DFT (r2SCAN) gives monoclinic MgVSi2O6 [C2/c] a net magnetic moment μ of 0.00 μB per atom.
hybrid DFT (HSE06) gives SrCaLaTaO6 [P21] a net magnetic moment μ of 0.00 μB per atom.
DFT (r2SCAN) gives hexagonal MgZrRh2 [P63/mmc] a net magnetic moment μ of 0.00 μB per atom.
DFT (r2SCAN) predicts that Ba4Zn3Si20 [Pm-3n] has a net magnetic moment μ of 0.00 μB per atom.
DFT (r2SCAN) predicts that monoclinic Tl2Nb4O11 [P21/m] has a net magnetic moment μ of 0.00 μB per atom.
DFT (r2SCAN) predicts that trigonal Hf6Tl4B3 [P-3m1] has a net magnetic moment μ of 0.00 μB per atom.
r2SCAN+U gives orthorhombic Fe2W3O12 [Pbcn] a net magnetic moment μ of 0.00 μB per atom.
hybrid DFT (HSE06) predicts that rhombohedral ZnHfO3 [R-3c] has a net magnetic moment μ of 0.00 μB per atom.
r2SCAN+rVV10 gives CsPb [I41/acd] a net magnetic moment μ of 0.00 μB per atom.
r2SCAN+U+rVV10 predicts that triclinic WMoO6 [P-1] has a net magnetic moment μ of 0.00 μB per atom.
DFT (r2SCAN) gives Tl12Ru12O41 [I-4m2] (remark: the magnetic order is undecided) a net magnetic moment μ of 0.00 μB per atom.
hybrid DFT (HSE06) gives Y4Hf3N8 [P4132] a net magnetic moment μ of 0.00 μB per atom.
r2SCAN+rVV10 gives tetragonal CdIn2ZrS6 [I41md] a net magnetic moment μ of 0.00 μB per atom.
DFT (r2SCAN) predicts that Zr24Sn7RuO64 [P-43m] has a net magnetic moment μ of 0.00 μB per atom.
DFT (r2SCAN) predicts that Mg3AsN [Imma] has a net magnetic moment μ of 0.00 μB per atom.
DFT (r2SCAN) predicts that BaCuP [Pnma] has a net magnetic moment μ of 0.00 μB per atom.
DFT (r2SCAN) predicts that tetragonal Ca2Ge7O16 [P-4b2] has a net magnetic moment μ of 0.00 μB per atom.
DFT (r2SCAN) gives orthorhombic AgAu2 [Immm] a net magnetic moment μ of 0.00 μB per atom.
hybrid DFT (HSE06) gives Cd21Se22S [P-1] a net magnetic moment μ of 0.00 μB per atom.
DFT (r2SCAN) predicts that TbSiSe3 [R-3] (remark: 4f moments left out) has a net magnetic moment μ of 0.00 μB per atom.
DFT (r2SCAN) gives cubic Pd2CuSb [Fm-3m] a net magnetic moment μ of 0.00 μB per atom.
DFT (r2SCAN) gives triclinic Sr2Pb5Cu2S8 [P-1] a net magnetic moment μ of 0.00 μB per atom.
DFT (r2SCAN) gives orthorhombic Sr5In [Cmcm] a net magnetic moment μ of 0.17 μB per atom.
r2SCAN+rVV10 predicts that trigonal KNaCaO2 [P-3m1] has a net magnetic moment μ of 0.00 μB per atom.